Calculated properties

## hexagonal Y2PdSb2 in P63mc
r²SCAN+rVV10 results
plasma frequency: 0.86 eV
rms Fermi velocity: 2.90 ×10⁵ m/s
resistivity times mean free path: 256 ×10⁻¹⁶ Ω m²
lowest plasma frequency: 0.78 eV
highest plasma frequency: 0.90 eV
resistivity times mean free path along best axis: 231 ×10⁻¹⁶ Ω m²

## monoclinic Ti4Co2Ni3 in C2/m
r²SCAN results
plasma frequency: 2.49 eV
rms Fermi velocity: 2.14 ×10⁵ m/s
resistivity times mean free path: 19.1 ×10⁻¹⁶ Ω m²
lowest plasma frequency: 2.33 eV
highest plasma frequency: 2.58 eV
resistivity times mean free path along best axis: 17.7 ×10⁻¹⁶ Ω m²

## rhombohedral PdAg6Au12 in R-3
r²SCAN results
plasma frequency: 6.97 eV
rms Fermi velocity: 10.9 ×10⁵ m/s
resistivity times mean free path: 11.5 ×10⁻¹⁶ Ω m²
lowest plasma frequency: 6.94 eV
highest plasma frequency: 7.04 eV
resistivity times mean free path along best axis: 11.2 ×10⁻¹⁶ Ω m²

## AgTi2Te4 in P2/m
r²SCAN+rVV10 results
plasma frequency: 1.69 eV
rms Fermi velocity: 2.35 ×10⁵ m/s
resistivity times mean free path: 46.2 ×10⁻¹⁶ Ω m²
lowest plasma frequency: 0.53 eV
highest plasma frequency: 2.18 eV
resistivity times mean free path along best axis: 30.1 ×10⁻¹⁶ Ω m²